First-principles data

Calculations on Hf on Al's site next to interstitial H in α-Al2O3 (R-3c) (in its lowest form at each charge) with DFT (r2SCAN) (remark: not checked against measurements) yield a (0/1−) CTL above the VBM of 6.77 eV, a rate of change with pressure of ET − EV for the (0/-1) level of 15 meV/GPa and a pressure coefficient of the depth of the (0/-1) charge transition level below the conduction band edge of 34 meV/GPa.
Calculations on Ge on C's site next to Mg on C's site in C (Fd-3m) (net spin 1 μB at charge +1 and 0 μB at charge 0) with DFT (r2SCAN) (remark: it has rearranged away from the named sites; this method missed its lab check) yield a (1+/0) CTL above the VBM of 0.21 eV and a (1+/0) CTL below the CBM of 4.15 eV.
With hybrid DFT (HSE06), we obtain for an antimony substitutional on hafnium in ordered Hf0.5Zr0.5O2 (Pc) (total spin moment of 1 μB in the -2 charge state and 0 μB in the -3 charge state, with a metastable structure in the -2 charge state) (remark: one charge is never the lowest (negative U); the same atoms are lower as another defect) a (2−/3−) CTL above the VBM of 4.45 eV and a (2−/3−) CTL below the CBM of 1.17 eV.
With HISS, we obtain for a tellurium–germanium defect pair (Te_Si–Ge_Si) in c-Si (total magnetic moment 1 μB for q = +1 and 0 μB for q = 0) (remark: depends on the cell's size; this method missed its lab check) a (1+/0) CTL above the VBM of 1.30 eV and a (1+/0) CTL below the CBM of 0.11 eV.
Calculations on a vacancy–zinc defect pair (V_N–Zn_Al) in wurtzite AlN (total magnetic moment 1 μB for q = -1 and 0 μB for q = -2) with HISS (remark: this method missed its lab check) yield a (1−/2−) CTL above the VBM of 6.08 eV and a (1−/2−) CTL below the CBM of 0.54 eV.
Calculations on Hf on Ga's site next to interstitial O in beta-Ga2O3 (C2/m) (in its lowest form at each charge) with hybrid DFT (HSE06) (remark: the pair may not be bound; not checked against measurements) yield a (2+/1+) CTL above the VBM of 0.90 eV, a rate of change with pressure of ET − EV for the (+2/+1) level of -6 meV/GPa and a pressure coefficient of the depth of the (+2/+1) charge transition level below the conduction band edge of 52 meV/GPa.
With hybrid DFT (HSE06), we obtain for interstitial platinum in Al7BN8 (Cm) (ordered alloy) (remark: a lower state may be missing; spin-orbit coupling matters here, and is left out; less sure for a partly filled d or f shell; the host's gap may be too narrow; this method missed its lab check) a (0/2−) CTL above the VBM of 4.58 eV and a (0/2−) CTL below the CBM of 0.47 eV.
With DFT (r2SCAN), we obtain for a rhodium substitutional on germanium in rutile GeO2 (P42/mnm) (ground-state structure at each charge state q) (remark: not checked against measurements) a (0/1−) CTL above the VBM of 1.37 eV, a rate of change with pressure of ET − EV for the (0/-1) level of 12 meV/GPa and a pressure coefficient of the depth of the (0/-1) charge transition level below the conduction band edge of 39 meV/GPa.
With r2SCAN+rVV10 + spin-orbit coupling, we obtain for interstitial B inside the layer in free-standing monolayer 1T-PtSe2 (remark: such values missed their lab check) a (1+/0) CTL above the VBM of 0.05 eV, a (1+/0) CTL below the CBM of 1.34 eV, an absolute (+1/0) transition level (vacuum level = 0) of -5.70 eV, a (0/1−) CTL above the VBM of 1.06 eV, a (0/1−) CTL below the CBM of 0.34 eV and an absolute (0/-1) transition level (vacuum level = 0) of -4.69 eV.
With r2SCAN with HSE06 band edges, we obtain for a phosphorus substitutional on oxygen in Pb2ZrTiO6 (lead zirconium titanium oxide) (R3m) (at the 9b position, nearest neighbors 1 Zr, 1 Ti and 1 Pb, mean distance 2.19 Å) (remark: an unsure finite-size correction; the host's gap is unsure; this method missed its lab check) a (7+/3+) CTL above the VBM of 2.21 eV and a (7+/3+) CTL below the CBM of 1.67 eV.
With DD-RSH-CAM, we obtain for a lanthanum substitutional on aluminum in ordered Ga0.75Al0.25P (P-43m) (ordered alloy) (remark: less sure for a partly filled d or f shell) a (1+/0) CTL above the VBM of 0.20 eV and a (1+/0) CTL below the CBM of 2.17 eV.
Calculations on P on S's site in free-standing monolayer WS2 (2H) under 4% biaxial tension with rev-vdW-DF2 (remark: such values missed their lab check) yield a (0/1−) CTL above the VBM of 0.47 eV, a (0/1−) CTL below the CBM of 0.54 eV and an absolute (0/-1) transition level (vacuum level = 0) of -5.27 eV.
With DD-RSH-CAM, we obtain for interstitial Cl in Mg3CdTe4 (P-43m) (an ordered alloy) (remark: a lower state may be missing; spin-orbit coupling matters here, and is left out; a charge may not be stable; the guest may have taken a host atom's site; this method missed its lab check) a (2+/1+) CTL above the VBM of 0.10 eV and a (2+/1+) CTL below the CBM of 3.25 eV.
Calculations on interstitial tungsten in ordered AlSb0.5As0.5 (P-4m2) (ordered alloy) with DD-RSH-CAM (remark: a lower state may be missing; spin-orbit coupling matters here, and is left out; less sure for a partly filled d or f shell; a charge may not be stable; this method missed its lab check) yield a (2+/1+) CTL above the VBM of 0.29 eV and a (2+/1+) CTL below the CBM of 1.14 eV.
With DD-r2SCAN, we obtain for a vacancy–carbon defect pair (V_B–C_As) in cubic BAs (ground-state structure at each charge state q) (remark: the spin is unsure; not checked against measurements) a (1−/2−) CTL above the VBM of 1.09 eV, a rate of change with pressure of ET − EV for the (-1/-2) level of -2 meV/GPa and a pressure coefficient of the depth of the (-1/-2) charge transition level below the conduction band edge of -4 meV/GPa.
With hybrid DFT (HSE06), we obtain for Nb on Ge's site in α-GeSe (Pnma) (remark: less sure for a partly filled d or f shell; a charge may not be stable) a (2+/1+) CTL above the VBM of 0.11 eV and a (2+/1+) CTL below the CBM of 1.26 eV.
Calculations on Zr on Y's site in cubic Y2O3 (Ia-3) (on the Y site with 6 O neighbours at a mean 2.28 Å, net spin 0 μB at charge +1 and 1 μB at charge 0, in a metastable form at charge +1) with DFT (r2SCAN) (remark: this method missed its lab check) yield a (1+/0) CTL above the VBM of 4.26 eV and a (1+/0) CTL below the CBM of 0.41 eV.
Calculations on a vanadium substitutional on silicon in 4H-SiC (P63mc) (ground-state structure at each charge state q) with DFT (r2SCAN) (remark: its two charges lie on unlike sites or axes; not checked against measurements) yield a (1+/0) CTL above the VBM of 0.96 eV, a rate of change with pressure of ET − EV for the (+1/0) level of 10 meV/GPa and a pressure coefficient of the depth of the (+1/0) charge transition level below the conduction band edge of -8 meV/GPa.
Calculations on interstitial ruthenium in rhombohedral Bi2Te3 with r2SCAN+rVV10 with HSE06 band edges (remark: a lower state may be missing; spin-orbit coupling matters here, and is left out; less sure for a partly filled d or f shell; a charge may not be stable; this method missed its lab check) yield a (0/2−) CTL above the VBM of 0.74 eV and a (0/2−) CTL below the CBM of 0.10 eV.
With hybrid DFT (HSE06), we obtain for F on As's site in luzonite Ga3AlAs4 (P-43m) (an ordered alloy) (remark: a charge may not be stable) a (0/2−) CTL above the VBM of 1.45 eV and a (0/2−) CTL below the CBM of 0.22 eV.
Calculations on a tin–carbon defect pair (Sn_Hf–C_O) in baddeleyite-type HfO2 (O site with Hf coordination number 3 and average bond distance 2.08 Å, supercell moment 1 μB for charge +1, 2 μB for charge 0) with DD-r2SCAN (remark: one charge is never the lowest (negative U); the spin is unsure) yield a (1+/0) CTL above the VBM of 3.36 eV and a (1+/0) CTL below the CBM of 3.22 eV.
Calculations on a vacancy–indium defect pair (V_O–In_Zn) in wurtzite ZnO (P63mc) (ground-state structure at each charge state q) with hybrid DFT (HSE06) (remark: the pair may not be bound; its two charges lie on unlike sites or axes; not checked against measurements) yield a (3+/1+) CTL above the VBM of 0.81 eV, a rate of change with pressure of ET − EV for the (+3/+1) level of -71 meV/GPa and a pressure coefficient of the depth of the (+3/+1) charge transition level below the conduction band edge of 87 meV/GPa.
Calculations on a vacancy–zirconium defect pair (V_Si–Zr_Si) in low quartz (SiO2) (total spin moment of 0 μB in the -2 charge state and 1 μB in the -3 charge state, with a metastable structure in the -2 charge state) with DFT (r2SCAN) (remark: it has rearranged away from the named sites; the same atoms are lower as another defect; one charge is never the lowest (negative U); an unsure charge correction; this method missed its lab check) yield a (2−/3−) CTL above the VBM of 3.60 eV and a (2−/3−) CTL below the CBM of 3.01 eV.
Calculations on Er on Ti's site in cubic SrTiO3 (Pm-3m) with r2SCAN with HSE06 band edges (remark: the host's gap is unsure; the carriers probably lie mostly on the host's atoms; this method missed its lab check; 4f levels left out) yield a (1+/1−) CTL above the VBM of 0.46 eV and a (1+/1−) CTL below the CBM of 2.87 eV.
Calculations on an adsorbed Au atom on free-standing monolayer 2H-WSe2 under 2% biaxial compressive strain with hybrid DFT (HSE06) (remark: such values missed their lab check) yield a (0/1−) CTL above the VBM of 1.65 eV, a (0/1−) CTL below the CBM of 0.50 eV and an absolute (0/-1) transition level (vacuum level = 0) of -3.75 eV.
With hybrid DFT (HSE06), we obtain for a fluorine–aluminum defect pair (F_O–Al_Si) in HfSiO4 (I41/amd) (ground-state structure at each charge state q) (remark: not checked against measurements) a (1+/0) CTL above the VBM of 0.21 eV, a rate of change with pressure of ET − EV for the (+1/0) level of -5 meV/GPa and a pressure coefficient of the depth of the (+1/0) charge transition level below the conduction band edge of 30 meV/GPa.
Calculations on interstitial Ag in ZrSiO4 (I41/amd) with r2SCAN with HSE06 band edges (remark: a lower state may be missing; less sure for a partly filled d or f shell; the carriers may be the host's own; an unsure finite-size correction; the host's gap may be too narrow) yield a (3+/2+) CTL above the VBM of 0.53 eV and a (3+/2+) CTL below the CBM of 5.92 eV.
With DFT (r2SCAN), we obtain for an Pt atom inserted into amorphous InGaZnO4 (lowest-energy site per supercell, averaged over supercells) (remark: not checked against measurements; a learned potential made the glass) a (4+/2+) CTL above the VBM of 0.11 eV.
With G0W0 from r2SCAN + r2SCAN relaxation energies, we obtain for a gold substitutional on magnesium in ordered Mg0.5Zn0.5O (Pmc21) (ordered alloy) (remark: spin-orbit coupling matters here, and is left out; less sure for a partly filled d or f shell; the host's gap may be too narrow; not converged with the cell's size; not checked against measurements) a (0/1−) CTL above the VBM of 2.39 eV.
Calculations on Al adatom on free-standing monolayer SnO with dielectric-dependent range-separated hybrid r2SCAN (remark: the same atoms are lower as another defect; such values missed their lab check) yield a (1+/0) CTL above the VBM of 1.99 eV, a (1+/0) CTL below the CBM of 3.63 eV, an absolute (+1/0) transition level (vacuum level = 0) of -5.06 eV, a (0/1−) CTL above the VBM of 3.68 eV, a (0/1−) CTL below the CBM of 1.94 eV and an absolute (0/-1) transition level (vacuum level = 0) of -3.38 eV.
Calculations on interstitial silver in ordered GeSe0.25S0.75 (P-1) (ordered alloy) with r2SCAN+rVV10 with HSE06 band edges (remark: a lower state may be missing; less sure for a partly filled d or f shell) yield a (1+/1−) CTL above the VBM of 1.11 eV and a (1+/1−) CTL below the CBM of 0.50 eV.
Calculations on a phosphorus substitutional on magnesium in ordered Mg0.25Zn0.75Se (P-43m) (ordered alloy) with G0W0 from r2SCAN + r2SCAN relaxation energies (remark: a charge may not be stable; the host's gap may be too narrow; not converged with the cell's size; not checked against measurements) yield a (2+/1+) CTL above the VBM of 0.80 eV.